Compound	System	Method	Remark	Hole mass (harmonic mean over directions) [m_e]
willemite-II silicon nitride	-1.5% [001] uniaxial strain	PBE	doubtful	1.361